Calculated properties

[optPBE-vdW] AgGa₃As₂Te₂ (P-4m2): ΔHf = -0.27 eV per atom
[SCAN] Sr₂ScAuO₆ (Fm-3m): ΔHf = -2.42 eV per atom
[r²SCAN] IrPTe (Pmn2₁): ΔHf = -0.55 eV per atom
[r²SCAN] Pb2S3 (P21/c): ΔHf = -0.30 eV per atom